amorphous InGaZnO4 of low density (4.75 g/cm³), In atom (bonded to 5 O; to 6 O without the defect; 2.56 Å from the defect) at an O vacancy (charge +2; the missing O was bonded to 3 In and 1 Ga; nearest metals In at 2.4 Å, In at 2.6 Å, Ga at 2.7 Å, In at 3.0 Å and Zn at 3.6 Å) by DFT (r2SCAN) (remark: such values missed their lab check, which had only other elements; a learned potential made the glass; the structure isn't a minimum in HSE06; includes a lasting rearrangement of the glass) → ¹¹⁵In quadrupolar coupling constant C_Q 134 MHz, quadrupolar asymmetry parameter η_Q 0.68
Cs5Hg19 (space group I4/m), r2SCAN-optimized geometry by LAK + Boltzmann transport with a constant mean free path (remark: the same calculation in r2SCAN missed its lab check) → Hall carrier density at 295 K from the absolute value of the average Hall coefficient 0.292 ×10²² cm⁻³, Hall mobility per nanometre of carrier mean free path (T = 295 K) 4.90 cm² V⁻¹ s⁻¹
AlN (aluminium nitride), Ca-on-Al substitution, spin magnetic moments of 2 and 1 μB in charge states +1 and 0, respectively by DD-r2SCAN (remark: such values missed their lab check) → vertical emission energy for radiative electron capture at charge state +1 4.79 eV, vertical excitation energy from the defect level to the CBM, initial charge state 0 6.46 eV, vertical emission energy for radiative capture of a hole by the defect in charge state 0 0.18 eV, Franck-Condon photoionization energy for hole release from charge +1 1.86 eV
substrate-free ZrO2 film 8 cation layers thick, cut parallel to the (-101) plane of the monoclinic P21/c crystal, NH substituted for O on both faces, 1 per face per 35 Å² cell by HSE06 on r2SCAN+rVV10 geometries (remark: not checked against measurements; sensitive to the arrangement of H; the k-mesh can miss a band edge) → two-surface average ionization energy (IE) 6.18 eV, mean electron affinity of the two faces 1.65 eV, calculated E_gap (counting any surface states) 4.53 eV
MgO (magnesium monoxide), P-on-O substitution, charge +2, spin 1/2, about C2 symmetry, nucleus: P with 1 O at 1.74 Å and 4 Mg at 2.24 to 2.41 Å, part of the defect and with the most spin by DD-PBE0 on HSE06 geometries (remark: this charge is never the stable one; the isotropic part lacks core polarization) → ³¹P Fermi contact hyperfine constant 88.9 MHz, dipolar ³¹P hyperfine coupling T (A∥ = A_iso + 2T) 271 MHz
indium gallium oxide (amorphous, 1 In per 1 Ga), In atom (bonded to 6 O at 2.03 to 2.36 Å), no defects, quench #2 by DFT (r2SCAN) (remark: such values missed their lab check, which had only other elements; a learned potential made the glass; the sign means little, as η is near 1) → ¹¹⁵In quadrupolar coupling constant C_Q -256 MHz, quadrupolar asymmetry parameter η_Q 0.98
C (carbon) (space group Fd-3m), Be at a substitutional site, spin magnetic moments of 3 and 2 μB in charge states +1 and 0, respectively by DD-r2SCAN (remark: the spin is unsure; such values missed their lab check) → PL FWHM (0 K, electron capture, initial charge +1) 0.46 eV
elementary step *Al(CH3) + *H → *Al + *CH4 over Co(0001) by RPBE//rev-vdW-DF2 → energy barrier measured from the isolated adsorbed reactants 2.06 eV
wurtzite Al0.67Sc0.33N with Be on 18.8% of the cation sites and compensating vacancies on 6.25% of the N sites, stress-free, Al23Sc16Be9N45 SQS supercell, one configuration by r2SCAN+rVV10 → static dielectric constant perpendicular to c at fixed strain 9.77, clamped static relative permittivity along the c axis 15.75
Mo occupying Si sites at the coincidence-lattice interface of tetragonal MoSi2(110) against N-terminated TaN(0001) (WC structure), one antisite atom per 0.71 nm², 4:9 coincidence of surface cells, 0.1° rotation, TaN strained by 2.8% and 2.5% by DFT (r2SCAN) (remark: not checked against measurements; an idealized interface, with no sites tried inside the TaN; the host has moments that may be an artifact; the fracture surfaces are metastable) → free-surface segregation energy from a substitutional site in bulk MoSi2 (negative if bound) (antisite atom on the TaN fracture surface) -4.14 eV
alpha-aluminum(III) oxide (space group R-3c), Ru at an interstitial site, spin magnetic moments of 2 and 1 μB in charge states 0 and -1, respectively by DD-r2SCAN (remark: the spin is unsure; a lower electronic state was found; one charge is never the lowest (negative U); from an extrapolated curve; such values missed their lab check) → energy released on relaxing charge state -1 from the equilibrium geometry of charge state 0 to its own 3.37 eV
substrate-free HfO2 film 8 cation layers thick, cut parallel to the (-101) plane of the monoclinic P21/c crystal, each face with 3 extra O in peroxide form per 35 Å² surface cell by r2SCAN on r2SCAN+rVV10 geometries (remark: not checked against measurements) → γ_surf (mean of both faces, relative to the crystal and free O2 at 0 K) 2.30 J/m², energy with respect to the bulk monoclinic (P21/c) phase and isolated O2 at 0 K 622.3 meV per cation, chemisorption energy per O from O2 as a peroxo species on the bare film (negative when favoured) 0.493 eV, unsigned vacuum potential jump ΔV_vac between opposite faces 0.00 eV
isolated neutral Ti–Nb diatomic system, lowest-energy state found, classical scattering from the repulsive branch, as a function of c.m. collision energy by scalar-relativistic MP2 (remark: not checked against measurements; less sure, as one determinant describes the pair poorly; far from CCSD(T), as second order isn't enough) → momentum-transfer cross section at 100 eV 3.69 Å², momentum-transfer cross section at 300 eV 2.39 Å², momentum-transfer cross section at 1000 eV 1.32 Å², momentum-transfer cross section at 3000 eV 0.657 Å²
bare Al(111), reaction Hf(NMe2)4 → Hf(NMe2)3* + NMe2* (dissociative adsorption), 1.10 nm² cell by RPBE//r2SCAN+rVV10 (remark: r2SCAN+rVV10 missed its lab check on barriers; a higher saddle may lie on the way; a lower path may exist; crowded by its periodic images; the saddle covers only part of the step; the saddle may be that of another motion) → energy barrier measured from the adsorbed state 0.58 eV, transition-state energy relative to the separated reactants 1.14 eV, reverse activation energy 0.04 eV, overall reaction barrier, maximum energy rise from any state to a subsequent state 1.14 eV
m-ZrO2 (space group P21/c) with substitutional La at 6.25% and Ge at 3.12% of cation sites plus charge-compensating vacancies at 1.56% of O sites, stress-free, Zr29La2GeO63 SQS supercell, one configuration by HSE06 on r2SCAN+rVV10 geometries (remark: not checked against measurements) → offset of the highest occupied level from that of the polar Pca2_1 phase, aligned at the anions -0.03 eV, anion-aligned conduction band edge, with the polar Pca21 phase's conduction band edge as zero -0.11 eV
pristine Ru(0001), bis(ethylcyclopentadienyl)ruthenium adsorbed on a full inhibitor layer of C6H6 (bound by C6H6 → C6H6*; 2.5 per nm²), lateral cell area: 1.57 nm² by transition-state theory on optB88-vdW//r2SCAN+rVV10 (remark: not checked against measurements; with estimated vibrations) → Arrhenius parameter E_a of molecular desorption at 250 °C 0.84 eV, 150 °C rate constant for desorption as the intact molecule, as log10(k/s⁻¹) 8.2, 250 °C rate constant for desorption as the intact molecule, as log10(k/s⁻¹) 10.2, 350 °C rate constant for desorption as the intact molecule, as log10(k/s⁻¹) 11.4
an O vacancy with added N near the interface of amorphous Al2O3 on amorphous InGa3Zn2O8, 5.2 Å into the amorphous Al2O3 from interface 1 by hybrid DFT (HSE06) (remark: one site in one model; not checked against measurements) → energy released on binding a free N atom, with the defect in charge state +1 both before and after 4.30 eV, energy released on binding a free N atom, with the defect in charge state 0 both before and after 6.13 eV
LuSi (lutetium monosilicide) (space group Cmcm) by DFT (r2SCAN) (remark: not checked against measurements) → Sharvin conductance per unit area through the (001) plane 0.765 ×10¹⁵ S/m², Sharvin conductance per unit area through the (100) plane 0.227 ×10¹⁵ S/m², Sharvin conductance per unit area through the (010) plane 0.303 ×10¹⁵ S/m², Sharvin conductance per unit area through the (110) plane 0.244 ×10¹⁵ S/m², Sharvin conductance per unit area through the (101) plane 0.589 ×10¹⁵ S/m², Sharvin conductance per unit area through the (011) plane 0.723 ×10¹⁵ S/m²
NiSi (nickel monosilicide) (space group Pnma), In diffusing by the vacancy mechanism, at a Si lattice site with a paired Si vacancy, cell axes ordered b < a < c by RPBE on r2SCAN geometries (remark: the same calculation in r2SCAN missed its lab check; an upper bound) → E_a for diffusion at constant c_v 1.19 eV
gaseous SnH3(NMe2)⁻, doublet, anion of: (dimethylamido)trihydridotin by ωB97X-D3(BJ) (remark: the ion is at best metastable) → length of the shortest bond between central Sn and ligand H 1.754 angstrom, largest Sn–H separation between centre and ligand 1.858 angstrom, r(Sn-N) 2.244 angstrom, min ∠H-Sn-H 96 degrees, largest H–Sn–H bond angle 105 degrees, θ_min(H–Sn–N) 91 degrees
diamond cubic Si (space group Fd-3m), Cu on Si's site, net spin 0 μB at charge -1 and 1 μB at charge -2 by HSE06 + one-dimensional multiphonon theory (remark: the spin is unsure; such values missed their lab check badly, and real capture can be far faster) → electron capture cross section by direct multiphonon emission at 300 K for the defect in charge state -1 3.3e-17 cm², electron capture cross section by direct multiphonon emission at 150 K for the defect in charge state -1 1.1e-17 cm², electron capture cross section by direct multiphonon emission at 450 K for the defect in charge state -1 4.9e-17 cm², C_n (300 K, direct multiphonon capture, defect charge q = -1 before capture) 6.8e-10 cm³/s, E_a of the electron capture cross section around 300 K, defect initially in charge state -1 0.03 eV
the aqueous cleavage of the Si-N bond of Si(OH)F2-NHSiH3 (a cluster model of silicon nitride) by HF with H3O⁺, 3 further explicit waters, etchant at 1 mol/L, its parts already together, associative path by LC-ωPBE-D3(BJ)/SMD//B3LYP-D4 (remark: this method missed its lab check; the change with temperature is unreliable; ωB97M-V's Si-N barriers are far below those from measured etch rates) → log10 of the per-bond transition state theory rate in s⁻¹ at 80 °C with 1 M preformed etchant complex 3.6
loss of OH from Pb(OH)4 to give Pb(OH)3 in the gas phase by B2GP-PLYP-D3(BJ)//ωB97X-D3(BJ) (remark: not checked against measurements) → bond dissociation energy at 0 K 2.42 eV
gas-phase DEA reaction GaHFCl + e⁻ → GaHF⁻ + Cl by r2SCAN-D4//ωB97X-D3(BJ) (remark: not checked against measurements) → thermodynamic threshold (T = 0 K) 2.69 eV
the reaction CH3CHCH2* → CH3CHCH* + H* on Al-terminated γ-TiAl(110) by RPBE//rev-vdW-DF2 (remark: not checked against measurements) → reaction energy relative to isolated adsorbed species, without coadsorbate interactions -0.07 eV
a single Cu adatom at an A step (with a square microfacet), with Ni in every second site of its edge, of Cu(111) by transition-state theory on PBEsol with r2SCAN+rVV10's prefactor (remark: the same calculation in r2SCAN+rVV10 missed its lab check on barriers; the added element's arrangement is assumed; only a scale, as the barrier is under 3 kT) → k_terrace per path for hopping (T = 25 °C) 1.2e+11 s⁻¹, k_terrace per path for hopping (T = 100 °C) 2.1e+11 s⁻¹, k_terrace per path for hopping (T = 250 °C) 4e+11 s⁻¹, k_terrace per path for hopping (T = 400 °C) 5.7e+11 s⁻¹
OH adsorbed on (110)-oriented Mo precovered with ethylbenzene at 1.7 × 10¹⁴ molecules/cm², 1.75 nm² cell, PhEt: ethylbenzene by RPBE//rev-vdW-DF2 (remark: the same calculation in rev-vdW-DF2 missed its lab check on clean surfaces; the search may have missed a lower arrangement of the layer; the clean surface's cell may differ in width) → coverage-induced change in adsorption energy from the clean surface (positive if weaker) 0.30 eV
*(CH3)3CNH2 → *(CH3)3CNH + *H on Al3Ta(110) (Al-terminated) by r2SCAN+rVV10//rev-vdW-DF2 (remark: the same calculation in rev-vdW-DF2 missed its lab check) → reaction barrier measured from the adsorbed reactant 1.28 eV, transition-state energy relative to the gas-phase reactant 0.02 eV
α-cristobalite SiO2(101) with 4.9 Q3 silanols (single Si-OH) per nm², reaction O-H* + MoOCl4 → O-MoCl4(OH)* (addition across a double bond), 1.63 nm² slab cell by HSE06-D3(BJ)//r2SCAN+rVV10 (remark: not checked against measurements) → adsorption energy before reaction (negative if bound) -1.00 eV, overall reaction energy, from the separated reactants to the product -0.36 eV
indium zinc oxide (amorphous, 1 In per 3 Zn), O atom (neighbours Zn at 1.98 Å (which has 4 O), Zn at 2.09 Å (4 O), In at 2.13 Å (5 O), In at 2.14 Å (5 O)), sample from quench run 3, no defects, structurally rearranged to lower energy, line broadening of 1 eV, absolute energy scale set by the measured peak of ZnO by r2SCAN with a full core hole (remark: not checked against measurements; a learned potential made the glass) → O K-edge absorption cross section at the 1st of 3 peaks 0.74 Mb, absolute height of the 2nd of 3 peaks in the oxygen K-edge absorption spectrum 0.92 Mb, O K-edge NEXAFS cross section at the 3rd of 3 maxima 0.99 Mb
gaseous VCl3(NMe2), name: trichloro(dimethylamido)vanadium by B2GP-PLYP-D3(BJ)//ωB97X-D3(BJ) (remark: not checked against measurements) → vertical detachment energy of the anion 3.84 eV
an isolated pair of neutral Rb and Tl atoms, lowest electronic state found, spin-unrestricted by scalar-relativistic r2SCAN → N↑ − N↓ at 2.4 Å separation 2, N↑ − N↓ at 2.6 Å separation 2, N↑ − N↓ at 2.8 Å separation 2, N↑ − N↓ at 3 Å separation 2